DFT results

- amorphous In-Zn oxide (In:Zn = 1:2), O atom (bonded to 1 In and 3 Zn; 2.56 Å from the defect) at an O vacancy with one H 3.9 Å away (charge -1; as H on metal; the missing O was bonded to 1 In and 3 Zn; the metals nearest to the vacant site are In at 1.7 Å, Zn at 1.8 Å, In at 2.4 Å, In at 2.5 Å and Zn at 3.2 Å): r2SCAN meta-GGA (remark: not checked against measurements; a learned potential made the glass; it may ionize in a larger cell; metals trap two of the electrons, and in HSE06 such forms are almost never as stable as charge +1; includes a lasting rearrangement of the glass; without the cell's charged background, about 0.2 eV higher per unit of positive charge; with the core hole its sign may differ) initial-state contribution to the O 1s binding energy shift from the average over O atoms in the defect-free film 0.34 eV, initial-state O 1s core-level binding energy shift relative to the same atom in the defect-free structure -0.32 eV
- In-Ga-O in the amorphous phase (In:Ga at. ratio 1:5), O atom (bonded to 3 Ga; 3.19 Å from the defect) at an O vacancy (charge +2; the missing O was bonded to 3 Ga; nearest metals Ga at 1.9 Å, Ga at 1.9 Å, Ga at 2.0 Å, Ga at 3.5 Å and Ga at 3.6 Å): r2SCAN meta-GGA (remark: not checked against measurements; a learned potential made the glass; without the cell's charged background, about 0.2 eV higher per unit of positive charge; with the core hole its sign may differ) initial-state contribution to the O 1s binding energy shift from the average over O atoms in the defect-free film 0.05 eV, initial-state O 1s core-level binding energy shift relative to the same atom in the defect-free structure 0.01 eV
- In-Ga-Zn oxide (amorphous, 1:2:1 metal atomic ratio), O atom (neighbours Ga at 1.91 Å (which has 3 O), In at 2.09 Å (6 O), In at 2.10 Å (6 O); 3.18 Å from the defect) at an O vacancy (charge 0; the missing O was bonded to 1 In and 2 Ga; nearest metals Ga at 1.5 Å, Ga at 1.8 Å, In at 2.9 Å, In at 2.9 Å and Zn at 3.2 Å): r2SCAN meta-GGA (remark: not checked against measurements; a learned potential made the glass; with the core hole its sign may differ) initial-state contribution to the O 1s binding energy shift from the average over O atoms in the defect-free film -0.10 eV, initial-state O 1s core-level binding energy shift relative to the same atom in the defect-free structure -0.29 eV
- amorphous In-Zn oxide (In:Zn = 2:1), O atom (bonded to 3 In and 1 Zn; 3.90 Å from the defect) at an O vacancy holding one H (charge +1; as H on metal; the missing O was bonded to 4 In; nearest metals In at 2.1 Å, In at 2.2 Å, In at 2.4 Å, In at 2.8 Å and Zn at 3.7 Å): r2SCAN meta-GGA (remark: not checked against measurements; a learned potential made the glass; the structure isn't a minimum in HSE06; without the cell's charged background, about 0.2 eV higher per unit of positive charge; with the core hole its sign may differ) initial-state contribution to the O 1s binding energy shift from the average over O atoms in the defect-free film -0.34 eV, initial-state O 1s core-level binding energy shift relative to the same atom in the defect-free structure 0.16 eV
- amorphous Ga-Zn oxide (Ga:Zn = 1:5), O atom (bonded to 1 Ga and 3 Zn; 2.86 Å from the defect) at an O vacancy holding one H (charge +1; as H on metal; the missing O was bonded to 4 Zn; nearest metals Zn at 1.8 Å, Zn at 1.9 Å, Zn at 2.6 Å, Zn at 2.7 Å and Zn at 3.1 Å): r2SCAN meta-GGA (remark: not checked against measurements; a learned potential made the glass; without the cell's charged background, about 0.2 eV higher per unit of positive charge; with the core hole its sign may differ) initial-state contribution to the O 1s binding energy shift from the average over O atoms in the defect-free film 0.18 eV, initial-state O 1s core-level binding energy shift relative to the same atom in the defect-free structure 0.16 eV
- In-Ga-Zn oxide (amorphous, 5:1:6 metal atomic ratio), O atom (bonded to 1 In, 1 Ga and 2 Zn; 2.70 Å from the defect) at an O vacancy holding one H (charge +1; as H on metal; the missing O was bonded to 2 In and 2 Zn; nearest metals In at 1.8 Å, In at 2.1 Å, Zn at 2.4 Å, Zn at 2.7 Å and Zn at 2.9 Å): r2SCAN meta-GGA (remark: not checked against measurements; a learned potential made the glass; includes a lasting rearrangement of the glass; without the cell's charged background, about 0.2 eV higher per unit of positive charge; with the core hole its sign may differ) initial-state contribution to the O 1s binding energy shift from the average over O atoms in the defect-free film 0.19 eV, initial-state O 1s core-level binding energy shift relative to the same atom in the defect-free structure 0.35 eV
- In-Ga-Zn oxide (amorphous, 1:4:1 metal atomic ratio), O atom (bonded to 1 In and 2 Ga; 3.88 Å from the defect) at interstitial H (charge -1; as a hydroxyl; nearest metals Ga at 2.5 Å, In at 2.7 Å, In at 2.8 Å, In at 3.2 Å and Ga at 3.2 Å): r2SCAN meta-GGA (remark: not checked against measurements; a learned potential made the glass; metals trap two of the electrons, and in HSE06 such forms are almost never as stable as charge +1; without the cell's charged background, about 0.2 eV higher per unit of positive charge; with the core hole its sign may differ) initial-state contribution to the O 1s binding energy shift from the average over O atoms in the defect-free film -0.10 eV, initial-state O 1s core-level binding energy shift relative to the same atom in the defect-free structure -0.20 eV
- In-Ga-Zn oxide (amorphous, 2:1:3 metal atomic ratio), O atom (bonded to 2 In, 1 Ga and 1 Zn; 2.84 Å from the defect) at an O vacancy holding one H (charge -1; as H on metal; the missing O was bonded to 3 In; nearest metals In at 2.1 Å, In at 2.6 Å, In at 2.6 Å, Ga at 2.6 Å and Ga at 3.1 Å): r2SCAN meta-GGA (remark: not checked against measurements; a learned potential made the glass; the structure isn't a minimum in HSE06; it may ionize in a larger cell; metals trap two of the electrons, and in HSE06 such forms are almost never as stable as charge +1; without the cell's charged background, about 0.2 eV higher per unit of positive charge; with the core hole its sign may differ) initial-state contribution to the O 1s binding energy shift from the average over O atoms in the defect-free film -0.26 eV, initial-state O 1s core-level binding energy shift relative to the same atom in the defect-free structure -0.01 eV
- Ga-Zn-O in the amorphous phase (Ga:Zn at. ratio 2:1), O atom (bonded to 1 Ga and 3 Zn; 3.76 Å from the defect) at interstitial H (charge +1; as a hydroxyl; nearest metals Ga at 2.3 Å, Zn at 2.6 Å, Zn at 2.6 Å, Ga at 3.1 Å and Zn at 3.1 Å): r2SCAN meta-GGA (remark: not checked against measurements; a learned potential made the glass; without the cell's charged background, about 0.2 eV higher per unit of positive charge; with the core hole its sign may differ) initial-state contribution to the O 1s binding energy shift from the average over O atoms in the defect-free film -0.19 eV, initial-state O 1s core-level binding energy shift relative to the same atom in the defect-free structure -0.08 eV
- amorphous In-Zn oxide (In:Zn = 5:1), O atom (bonded to 3 In and 1 Zn; 2.87 Å from the defect) at interstitial H (charge -1; as H on metal; nearest metals In at 1.9 Å, In at 2.0 Å, In at 2.8 Å, Zn at 3.0 Å and In at 3.2 Å): r2SCAN meta-GGA (remark: not checked against measurements; a learned potential made the glass; usually not the lowest form at this charge; includes a lasting rearrangement of the glass; without the cell's charged background, about 0.2 eV higher per unit of positive charge; with the core hole its sign may differ) initial-state contribution to the O 1s binding energy shift from the average over O atoms in the defect-free film 0.16 eV, initial-state O 1s core-level binding energy shift relative to the same atom in the defect-free structure -0.13 eV
- amorphous Ga-Zn oxide (Ga:Zn = 1:1), O atom (bonded to 2 Ga and 1 Zn; 2.81 Å from the defect) at an O vacancy (charge +2; the missing O was bonded to 2 Ga and 1 Zn; nearest metals Ga at 2.0 Å, Ga at 2.1 Å, Zn at 2.1 Å, Ga at 2.2 Å and Ga at 3.2 Å): r2SCAN meta-GGA (remark: not checked against measurements; a learned potential made the glass; includes a lasting rearrangement of the glass; without the cell's charged background, about 0.2 eV higher per unit of positive charge; with the core hole its sign may differ) initial-state contribution to the O 1s binding energy shift from the average over O atoms in the defect-free film -0.14 eV, initial-state O 1s core-level binding energy shift relative to the same atom in the defect-free structure -0.23 eV
- In-Ga-Zn oxide (amorphous, 3:1:1 metal atomic ratio), O atom (bonded to 3 In and 1 Zn; 3.78 Å from the defect) at interstitial H (charge -1; as H on metal; nearest metals Zn at 1.6 Å, In at 1.9 Å, In at 2.3 Å, Zn at 3.0 Å and Zn at 3.5 Å): r2SCAN meta-GGA (remark: not checked against measurements; a learned potential made the glass; usually not the lowest form at this charge; without the cell's charged background, about 0.2 eV higher per unit of positive charge; with the core hole its sign may differ) initial-state contribution to the O 1s binding energy shift from the average over O atoms in the defect-free film 0.32 eV, initial-state O 1s core-level binding energy shift relative to the same atom in the defect-free structure -0.06 eV
- In-Zn-O in the amorphous phase (In:Zn at. ratio 1:3), O atom (bonded to 1 In and 3 Zn; 3.17 Å from the defect) at interstitial H (charge -1; as a hydroxyl; nearest metals Zn at 2.3 Å, Zn at 2.4 Å, Zn at 2.5 Å, Zn at 2.5 Å and Zn at 2.5 Å): r2SCAN meta-GGA (remark: not checked against measurements; a learned potential made the glass; it may ionize in a larger cell; metals trap two of the electrons, and in HSE06 such forms are almost never as stable as charge +1; without the cell's charged background, about 0.2 eV higher per unit of positive charge; with the core hole its sign may differ) initial-state contribution to the O 1s binding energy shift from the average over O atoms in the defect-free film 0.39 eV, initial-state O 1s core-level binding energy shift relative to the same atom in the defect-free structure 0.20 eV
- In-Ga-O in the amorphous phase (In:Ga at. ratio 2:1), O atom (bonded to 2 In and 1 Ga; 1.61 Å from the defect) at an O vacancy (charge +2; the missing O was bonded to 3 In; nearest metals In at 1.8 Å, In at 2.1 Å, In at 2.5 Å, In at 3.3 Å and Ga at 3.3 Å): r2SCAN meta-GGA (remark: not checked against measurements; a learned potential made the glass; includes a lasting rearrangement of the glass; without the cell's charged background, about 0.2 eV higher per unit of positive charge; with the core hole its sign may differ) initial-state contribution to the O 1s binding energy shift from the average over O atoms in the defect-free film -0.13 eV, initial-state O 1s core-level binding energy shift relative to the same atom in the defect-free structure 0.36 eV
- amorphous In-Ga-Zn oxide (In:Ga:Zn = 3:2:1), O atom (bonded to 2 In and 1 Ga; to 2 In and 2 Ga without the defect; 3.73 Å from the defect) at interstitial H (charge -1; as a hydroxyl; nearest metals Ga at 2.3 Å, Ga at 2.5 Å, In at 2.6 Å, In at 3.1 Å and In at 3.2 Å): r2SCAN meta-GGA (remark: not checked against measurements; a learned potential made the glass; metals trap two of the electrons, and in HSE06 such forms are almost never as stable as charge +1; includes a lasting rearrangement of the glass; without the cell's charged background, about 0.2 eV higher per unit of positive charge; with the core hole its sign may differ) initial-state contribution to the O 1s binding energy shift from the average over O atoms in the defect-free film -0.36 eV, initial-state O 1s core-level binding energy shift relative to the same atom in the defect-free structure -0.16 eV
- In-Ga-Zn oxide (amorphous, 4:1:1 metal atomic ratio), O atom (bonded to 4 In; 3.81 Å from the defect) (the higher in shift of 2 such) at an O vacancy holding one H (charge -1; as H on metal; the missing O was bonded to 1 In and 2 Ga; nearest metals Ga at 1.6 Å, In at 1.7 Å, Ga at 2.1 Å, In at 3.5 Å and In at 3.6 Å): r2SCAN meta-GGA (remark: not checked against measurements; a learned potential made the glass; it may ionize in a larger cell; metals trap two of the electrons, and in HSE06 such forms are almost never as stable as charge +1; without the cell's charged background, about 0.2 eV higher per unit of positive charge; with the core hole its sign may differ) initial-state contribution to the O 1s binding energy shift from the average over O atoms in the defect-free film 0.32 eV, initial-state O 1s core-level binding energy shift relative to the same atom in the defect-free structure -0.12 eV
- In-Ga-Zn oxide (amorphous, 10:1:1 metal atomic ratio), O atom (bonded to 2 In and 2 Zn; 3.43 Å from the defect) at an O vacancy (charge 0; the missing O was bonded to 4 In; nearest metals In at 1.7 Å, In at 2.0 Å, In at 2.5 Å, In at 2.9 Å and Zn at 3.7 Å): r2SCAN meta-GGA (remark: not checked against measurements; a learned potential made the glass; with the core hole its sign may differ) initial-state contribution to the O 1s binding energy shift from the average over O atoms in the defect-free film 0.00 eV, initial-state O 1s core-level binding energy shift relative to the same atom in the defect-free structure 0.03 eV
- In-Ga-O in the amorphous phase (In:Ga at. ratio 1:2), O atom (bonded to 2 In and 1 Ga; to 2 In and 2 Ga without the defect; 3.59 Å from the defect) at interstitial H (charge +1; as a hydroxyl; nearest metals Ga at 2.4 Å, In at 2.8 Å, Ga at 2.8 Å, In at 3.0 Å and Ga at 3.1 Å): r2SCAN meta-GGA (remark: not checked against measurements; a learned potential made the glass; without the cell's charged background, about 0.2 eV higher per unit of positive charge; with the core hole its sign may differ) initial-state contribution to the O 1s binding energy shift from the average over O atoms in the defect-free film 0.03 eV, initial-state O 1s core-level binding energy shift relative to the same atom in the defect-free structure -0.12 eV
- InGaZnO4 (amorphous, low density, 4.75 g/cm³), O atom (bonded to 2 In and 1 Ga; 3.88 Å from the defect) at an O vacancy with one H 4.3 Å away (charge +1; as H on metal; the missing O was bonded to 2 In and 1 Ga; the metals nearest to the vacant site are Ga at 1.9 Å, In at 2.4 Å, In at 2.9 Å, Zn at 3.3 Å and Zn at 4.0 Å): r2SCAN meta-GGA (remark: not checked against measurements; a learned potential made the glass; without the cell's charged background, about 0.2 eV higher per unit of positive charge; with the core hole its sign may differ) initial-state contribution to the O 1s binding energy shift from the average over O atoms in the defect-free film 0.14 eV, initial-state O 1s core-level binding energy shift relative to the same atom in the defect-free structure 0.12 eV
- In-Zn-O in the amorphous phase (In:Zn at. ratio 1:1), O atom (bonded to 1 In and 2 Zn; 3.67 Å from the defect) at an O vacancy with one H 2.2 Å away (charge -1; as H on metal; the missing O was bonded to 2 In and 1 Zn; the metals nearest to the vacant site are Zn at 1.7 Å, In at 1.7 Å, In at 1.9 Å, Zn at 3.1 Å and Zn at 3.5 Å): r2SCAN meta-GGA (remark: not checked against measurements; a learned potential made the glass; it may ionize in a larger cell; metals trap two of the electrons, and in HSE06 such forms are almost never as stable as charge +1; without the cell's charged background, about 0.2 eV higher per unit of positive charge; with the core hole its sign may differ) initial-state contribution to the O 1s binding energy shift from the average over O atoms in the defect-free film -0.91 eV, initial-state O 1s core-level binding energy shift relative to the same atom in the defect-free structure -0.01 eV
- Ga-Zn-O in the amorphous phase (Ga:Zn at. ratio 1:2), O atom (bonded to 2 Ga and 2 Zn; 2.65 Å from the defect) at interstitial H (charge -1; as H on metal; nearest metals Zn at 1.6 Å, Zn at 1.7 Å, Zn at 2.3 Å, Zn at 2.5 Å and Ga at 2.9 Å): r2SCAN meta-GGA (remark: not checked against measurements; a learned potential made the glass; usually not the lowest form at this charge; without the cell's charged background, about 0.2 eV higher per unit of positive charge; with the core hole its sign may differ) initial-state contribution to the O 1s binding energy shift from the average over O atoms in the defect-free film -0.32 eV, initial-state O 1s core-level binding energy shift relative to the same atom in the defect-free structure -0.13 eV
- In-Ga-Zn oxide (amorphous, 3:1:2 metal atomic ratio), O atom (bonded to 2 In and 1 Zn; 2.75 Å from the defect) at interstitial H (charge -1; as H on metal; nearest metals Zn at 1.7 Å, In at 1.8 Å, In at 2.8 Å, In at 2.8 Å and Ga at 3.4 Å): r2SCAN meta-GGA (remark: not checked against measurements; a learned potential made the glass; usually not the lowest form at this charge; without the cell's charged background, about 0.2 eV higher per unit of positive charge; with the core hole its sign may differ) initial-state contribution to the O 1s binding energy shift from the average over O atoms in the defect-free film -0.79 eV, initial-state O 1s core-level binding energy shift relative to the same atom in the defect-free structure -0.29 eV
- In-Ga-Zn oxide (amorphous, 1:1:2 metal atomic ratio), O atom (bonded to 1 In, 1 Ga and 2 Zn; 2.59 Å from the defect) at an O vacancy with one H 2.4 Å away (charge -1; as H on metal; the missing O was bonded to 1 In, 1 Ga and 2 Zn; the metals nearest to the vacant site are Zn at 1.5 Å, Zn at 1.6 Å, In at 2.0 Å, Ga at 3.0 Å and Ga at 3.6 Å): r2SCAN meta-GGA (remark: not checked against measurements; a learned potential made the glass; it may ionize in a larger cell; metals trap two of the electrons, and in HSE06 such forms are almost never as stable as charge +1; includes a lasting rearrangement of the glass; without the cell's charged background, about 0.2 eV higher per unit of positive charge; with the core hole its sign may differ) initial-state contribution to the O 1s binding energy shift from the average over O atoms in the defect-free film 0.01 eV, initial-state O 1s core-level binding energy shift relative to the same atom in the defect-free structure 0.27 eV
- In-Ga-O in the amorphous phase (In:Ga at. ratio 3:1), O atom (bonded to 3 In; 3.92 Å from the defect) at interstitial H (charge +1; as a hydroxyl; nearest metals In at 2.5 Å, In at 2.7 Å, In at 2.9 Å, In at 3.2 Å and In at 3.3 Å): r2SCAN meta-GGA (remark: not checked against measurements; a learned potential made the glass; without the cell's charged background, about 0.2 eV higher per unit of positive charge; with the core hole its sign may differ) initial-state contribution to the O 1s binding energy shift from the average over O atoms in the defect-free film -0.52 eV, initial-state O 1s core-level binding energy shift relative to the same atom in the defect-free structure -0.06 eV
- In2O3 in the amorphous phase, O atom (bonded to 4 In; 3.76 Å from the defect) at interstitial H (charge +1; as a hydroxyl; nearest metals In at 2.6 Å, In at 2.6 Å, In at 2.6 Å, In at 2.7 Å and In at 2.8 Å): r2SCAN meta-GGA (remark: not checked against measurements; a learned potential made the glass; without the cell's charged background, about 0.2 eV higher per unit of positive charge; with the core hole its sign may differ) initial-state contribution to the O 1s binding energy shift from the average over O atoms in the defect-free film -0.05 eV, initial-state O 1s core-level binding energy shift relative to the same atom in the defect-free structure 0.32 eV
- In-Ga-Zn oxide (amorphous, 1:3:2 metal atomic ratio), O atom (bonded to 2 Ga and 1 Zn; 3.87 Å from the defect) at an O vacancy (charge 0; the missing O was bonded to 2 Ga and 1 Zn; nearest metals Ga at 1.5 Å, Ga at 1.6 Å, Zn at 1.9 Å, Ga at 3.5 Å and Zn at 3.5 Å): r2SCAN meta-GGA (remark: not checked against measurements; a learned potential made the glass; with the core hole its sign may differ) initial-state contribution to the O 1s binding energy shift from the average over O atoms in the defect-free film -0.08 eV, initial-state O 1s core-level binding energy shift relative to the same atom in the defect-free structure -0.03 eV
- In-Ga-O in the amorphous phase (In:Ga at. ratio 1:1), O atom (neighbours Ga at 1.88 Å (which has 4 O), Ga at 1.93 Å (4 O), Ga at 1.95 Å (4 O); 2.36 Å from the defect) at an O vacancy holding one H (charge +1; as H on metal; the missing O was bonded to 2 In and 2 Ga; nearest metals Ga at 2.1 Å, In at 2.2 Å, Ga at 2.4 Å, In at 2.9 Å and In at 3.4 Å): r2SCAN meta-GGA (remark: not checked against measurements; a learned potential made the glass; the structure isn't a minimum in HSE06; without the cell's charged background, about 0.2 eV higher per unit of positive charge; with the core hole its sign may differ) initial-state contribution to the O 1s binding energy shift from the average over O atoms in the defect-free film 1.23 eV, initial-state O 1s core-level binding energy shift relative to the same atom in the defect-free structure 1.07 eV
- In-Ga-Zn oxide (amorphous, 2:3:1 metal atomic ratio), O atom (bonded to 2 In and 1 Ga; 2.52 Å from the defect) at an O vacancy (charge +2; the missing O was bonded to 2 In and 2 Ga; nearest metals Ga at 2.1 Å, In at 2.3 Å, Ga at 2.4 Å, In at 2.7 Å and Ga at 3.3 Å): r2SCAN meta-GGA (remark: not checked against measurements; a learned potential made the glass; without the cell's charged background, about 0.2 eV higher per unit of positive charge; with the core hole its sign may differ) initial-state contribution to the O 1s binding energy shift from the average over O atoms in the defect-free film 0.21 eV, initial-state O 1s core-level binding energy shift relative to the same atom in the defect-free structure 0.59 eV
- amorphous In-Ga-Zn oxide (In:Ga:Zn = 1:3:6), O atom (bonded to 2 In and 1 Ga; 3.10 Å from the defect) at an O vacancy holding two H (charge +2; as one H on metal and a hydroxyl; the missing O was bonded to 2 Ga and 1 Zn; nearest metals Ga at 1.8 Å, Ga at 1.9 Å, Zn at 2.6 Å, Zn at 3.2 Å and Ga at 3.4 Å): r2SCAN meta-GGA (remark: not checked against measurements; a learned potential made the glass; without the cell's charged background, about 0.2 eV higher per unit of positive charge; with the core hole its sign may differ) initial-state contribution to the O 1s binding energy shift from the average over O atoms in the defect-free film -0.36 eV, initial-state O 1s core-level binding energy shift relative to the same atom in the defect-free structure 0.15 eV
- amorphous Ga2O3, O atom (bonded to 3 Ga; 3.73 Å from the defect) at interstitial H (charge +1; as a hydroxyl; nearest metals Ga at 2.3 Å, Ga at 2.4 Å, Ga at 2.4 Å, Ga at 2.5 Å and Ga at 2.9 Å): r2SCAN meta-GGA (remark: not checked against measurements; a learned potential made the glass; without the cell's charged background, about 0.2 eV higher per unit of positive charge; with the core hole its sign may differ) initial-state contribution to the O 1s binding energy shift from the average over O atoms in the defect-free film -0.40 eV, initial-state O 1s core-level binding energy shift relative to the same atom in the defect-free structure 0.17 eV
- Ga-Zn-O in the amorphous phase (Ga:Zn at. ratio 5:1), O atom (neighbours Ga at 1.89 Å (which has 4 O), Ga at 1.93 Å (4 O), Ga at 2.07 Å (4 O); 3.15 Å from the defect) at an O vacancy (charge +2; the missing O was bonded to 2 Ga and 2 Zn; nearest metals Ga at 2.2 Å, Ga at 2.4 Å, Zn at 2.5 Å, Zn at 2.8 Å and Ga at 3.4 Å): r2SCAN meta-GGA (remark: not checked against measurements; a learned potential made the glass; without the cell's charged background, about 0.2 eV higher per unit of positive charge; with the core hole its sign may differ) initial-state contribution to the O 1s binding energy shift from the average over O atoms in the defect-free film 1.06 eV, initial-state O 1s core-level binding energy shift relative to the same atom in the defect-free structure 1.07 eV